DFT results

HSE06@PBE run on HfZrO4 in Pmmn, (100) surface, 3.5 Å film finished: calculated E_g (direct) = 5.567 eV
PET-MAD-S 1.6 (machine-learned potential) run on MnP-type PtSi, (001) facet, 11.8 Å thick film finished: surface energy = 1.59 J m⁻²
DFT-LDA run on Cs2Cd2I5Br in I4/mmm finished: K_0 = 27 GPa
HSE06@PBE run on KSbO3 in R-3 finished: calculated energy band gap = 4.64 eV
r²SCAN run on ordered Sn₀.₅Ge₀.₅ in No. 166, (112̄0) facet, H-terminated 6.6 Å slab finished: electron affinity χ = 3.89 eV
GGA-PBEsol run on Ga₂Te₃ in No. 166, (112̄0) facet, 8.1 Å thick film finished: average nearest-neighbour interatomic distance = 2.621 Å, vertical distance between the film's topmost and bottommost nuclei = 9.283 Å, minimum atomic pair distance r_min = 2.574 Å
rev-vdW-DF2 run on ZrSn₂S₆ in No. 12, two-dimensional crystal, 1L nanosheet finished: electron affinity χ = 5.88 eV
PBE+D3(BJ) run on WSeTe in No. 187, substitutional Bi on the Se site (Bi(Se)), on 1 of 8 sublattice sites finished: a-axis length = 3.399 Å, length of lattice vector c = 13.28 Å, average distance from the dopant site to its 3 nearest neighbors = 2.841 Å, ΔV_atom/V_atom = 1.365 %